Computed values

optB88-vdW//rev-vdW-DF2 predicts that Ru(dmbd)(CO)3 adsorbed on Al-terminated RuAl(100) precovered with 1.2 dmbd per nm² (1.61 nm² cell, dmbd: 2,3-dimethylbutadiene) (remark: the same calculation in rev-vdW-DF2 missed its lab check on clean surfaces) has an adsorption energy (negative if bound) of -1.59 eV.
DFT (r2SCAN) predicts that a Si vacancy near the interface of HfO2/SiO2 on Si(110) (0.8 Å into the Si from interface 1, the upper (110) face of Si against SiO2, at a site bonded to 1 O + 3 Si) (remark: one site in one model; includes a wider rearrangement of the stack; the carrier is trapped on other atoms nearby; the same calculation in HSE06 missed its lab check) has an effective correlation energy U (charge 0) of 1.60 eV and an effective correlation energy U (charge -1) of 0.27 eV.
DFT (r2SCAN) gives O vacancy with 2 added H atoms near the amorphous HfO2/amorphous SiO2 interface (within non-crystalline HfO2, 1.2 Å from interface no. 1) (remark: one site in one model; a metastable level in HSE06; the passivant doesn't stay bonded at the defect; the same calculation in HSE06 missed its lab check) a transition level above valence band of amorphous HfO2 (+4/+3) of 3.33 eV and a transition level above valence band of amorphous HfO2 (+3/+2) of 0.69 eV.
DFT (r2SCAN) predicts that an interstitial O2 molecule in amorphous In-Ga-Zn oxide (In:Ga:Zn = 5:1:3) (mean over sites beside voids) (remark: a learned potential made the glass; not checked against measurements, and a related check on crystals missed) has a transition level below conduction band (0/-2) of 0.15 eV and a transition level below conduction band (0/-1) of 0.33 eV.
hybrid DFT (HSE06) predicts that interstitial H (charge 0; as H on metal; nearest metals Zn at 1.7 Å, Zn at 2.4 Å, Ga at 2.6 Å, Zn at 2.9 Å and Ga at 3.0 Å) in a-GaZnO (Ga:Zn = 1:1) (remark: not checked against measurements; a learned potential made the glass) has an energy relative to the mean of the two neighbouring charge states (positive if this form is never stable, counting only the hydride at -1) of 1.94 eV.
HISS predicts that V_Si in zircon (ZrSiO4) (net spin moment: 2 μB for charge 0, 1 μB for charge -1) (remark: the same atoms are lower as another defect; such values missed their lab check) has a vertical emission energy if radiative (electron capture at charge 0) of 2.85 eV, a vertical photoionization energy (electron release from charge -1) of 6.12 eV, a vertical emission energy if radiative (hole capture at charge -1) of 1.29 eV and a vertical photoionization energy (hole release from charge 0) of 4.57 eV.
r²SCAN on r²SCAN+rVV10 geometries predicts that a P atom (in Cl2P; bonded to 2 Cl, and to Ge of the surface) of reacted PCl3 (split into Cl2P (on Ge) and Cl (on Ge)) on bare Ge(100), with buckled dimers (p(2×2)) (coverage 0.78 per nm²) (remark: other products may be lower; less sure, as electrons probably drifted into a level that the hole pulls down) has a Bader charge of P (with the core hole, counting its charge) of 0.42 e and an adsorbate's gain of Bader electrons with the core hole (which overstates the charge transfer) of 0.65.
PBEsol on r²SCAN geometries predicts that vacancy-assisted Bi migration in Ta2AlC (P6_3/mmc) (Al-site substitutional–vacancy pair, vacancy also on the Al site) (remark: the same calculation in r2SCAN missed its lab check; may not be converged with the cell's size; diffusion in real samples may be far faster) has an activation energy of diffusion with equilibrium vacancies (against bulk Al) of 3.20 eV.
r²SCAN ΔSCF gives an O atom (of a hydroxyl; neighbours Ga at 1.91 Å (which has 4 O), Zn at 2.23 Å (5 O), In at 2.30 Å (6 O); H at 1.012 Å; 1.01 Å from the defect) at interstitial H (charge +1; as a hydroxyl; nearest metals Ga at 2.2 Å, Zn at 2.4 Å, Zn at 2.6 Å, Ga at 2.9 Å and In at 2.9 Å) in amorphous In-Ga-Zn-O (In:Ga:Zn = 2:1:3) (remark: a learned potential made the glass; without the cell's charged background, about 0.2 eV higher per unit of positive charge) a core-level O 1s binding-energy shift (relative to its element's mean in the defect-free film) of 1.71 eV.
DFT (r2SCAN) gives the 18 O atoms (those within 4 Å of the defect) at an O vacancy with one H 2.5 Å away (charge +1; as H on metal; the missing O was bonded to 3 Ga; the metals nearest to the vacant site are Ga at 1.8 Å, Ga at 2.2 Å, Ga at 2.3 Å, Zn at 2.8 Å and Ga at 3.1 Å) in amorphous In-Ga-Zn-O (In:Ga:Zn = 1:4:1) (remark: not checked against measurements; a learned potential made the glass; without the cell's charged background, about 0.2 eV higher per unit of positive charge) a mean initial-state O 1s binding-energy shift (relative to the same atoms without the defect) of -0.02 eV.
ωB97M-V/C-PCM//B3LYP-D4 predicts that the rupture of the Si–N linkage of the Si(NH2)2-NH moiety in a ring-shaped silicon nitride model cluster, Si(NH2)2NH(SiH2NH)3, by the OH⁻ ion in water (3 additional explicit H₂O, etchant at 1 mol L⁻¹, alternative pathway (associative) rather than the lowest found) (remark: this method missed its lab check; ωB97M-V's Si-N barriers are far below those from measured etch rates) has a Gibbs energy barrier at 25 °C (largest rise from the reactants or any minimum reached first) of 88.1 kJ/mol.
optB88-vdW//rev-vdW-DF2 predicts that the reaction MoH2Cp2* → MoH2(cyclo[CCHCHCHCH])(Cp)* + H* on Mo(110) precovered with 10.3 CO per nm² (slab area 1.75 × 10⁻¹⁴ cm² per cell) (remark: the same calculation in rev-vdW-DF2 missed its lab check on clean surfaces' barriers; an adsorbate's ring lies on the surface, and has nearly left its metal; an adsorbed state may be short-lived; the barrier may be far too high, as the path may not begin at the reactant's lowest pose) has an activation barrier from the adsorbed reactant of 1.07 eV.
ωB97M-V//ωB97X-D3(BJ) predicts that gaseous Cu(Me-amd)2 (name: bis(N,N'-dimethylacetamidinato)copper) has a N 2p share of the extra electron's orbital in the rearranged anion of 66 %, a Cu 3d share of the extra electron's orbital in the rearranged anion of 25 %, a H 1s share of the extra electron's orbital in the rearranged anion of 7 % and a root-mean-square radius of the extra electron's orbital in the rearranged anion of 2.5 Å.
hybrid DFT (HSE06) predicts that a V_Si-Ga_Si pair in c-silicon (ground-state configuration in each charge state) has a lowest principal value of the elastic dipole (positive if it expands the crystal) (charge +1, Fermi level at the valence band top) of -2.4 eV, a middle principal value of the elastic dipole (positive if it expands the crystal) (charge +1, Fermi level at the valence band top) of -2.4 eV and a highest principal value of the elastic dipole (positive if it expands the crystal) (charge +1, Fermi level at the valence band top) of -1.5 eV.
ωB97X-D3(BJ) predicts that the encounter complex of WCl5 and CH3C(O)OH in the gas-phase protolysis yielding W(CH3C(O)O)Cl4 and HCl (doublet state) has a W-Cl distance (bond that the reaction breaks) of 2.39 Å, a W-Cl Mayer bond order (bond that the reaction breaks) of 0.84, a H-O distance (bond that the reaction breaks) of 1.00 Å, a H-O Mayer bond order (bond that the reaction breaks) of 0.86, a W-O distance (bond that the reaction forms) of 2.18 Å and a W-O Mayer bond order (bond that the reaction forms) of 0.41.
r²SCAN on r²SCAN+rVV10 geometries gives the reaction Si-O + HBr → Si-Br + H-O of one molecule with one Si-O bond in amorphous SiO2 of ordinary density, built by bond switching (at one 1.6 Å bond picked as typical, with the attacked Si bonded to 4 O, and the leaving O to 2 Si at an angle of 147° to the bond) (remark: not checked against measurements; the glass is a bond-switching model) an energy of the molecule beside the bond before it reacts (relative to the free gas and the empty glass) of 0.36 eV.